Computed values

1. Ga substituted for one Ta atom 3.3 Å beneath the N-terminated (10-11) surface of ε-TaN: rev-vdW-DF2 vertical position of Ga above the clean surface's outermost atoms -3.05 Å, Ga off-centering distance 0.34 Å, d_min(Ga–N) 1.99 Å, d_min(Ga–Ta) 2.65 Å, net charge on gallium (Bader partitioning) 0.99 e, largest atomic displacement in the host lattice 0.14 Å